First-principles data

r²SCAN predicts that hexagonal SnPtEr(10-10) surface in P-62m, hexagonal (terminated by Er over Pt) has a surface energy γ of 1.4 J/m².

r²SCAN gives orthorhombic Ir<sub>2</sub>CaB<sub>2</sub>(010) surface in Fddd, orthorhombic (terminated by B over CaIr<sub>2</sub>) an outward displacement of the outermost B atoms relative to the slab centre of -0.26 Å.